{"formula": "ErLa3O6", "sg": "R-3", "xc": "DFT (r2SCAN)", "volume [Å³/atom]": 17}
{"formula": "Nb2ZrC2", "sg": "Immm", "case": "neutral Va_C center", "xc": "DFT (r2SCAN)", "change of the net moment by a vacancy [μB]": 0.00}